DFT results

[r2SCAN] CsMg4P3 (P4/mmm): shear modulus = 22 GPa, Young's modulus = 53.9 GPa
[r2SCAN] Lu2O2Se (P-3m1): shear modulus = 73 GPa, Young's modulus = 185 GPa
[r2SCAN] TaOsIr2 (P4/mmm): shear modulus = 212 GPa, Young's modulus = 530 GPa
[r²SCAN+rVV10] TlInTeO6 (P321): shear modulus = 53 GPa, Young's modulus = 142 GPa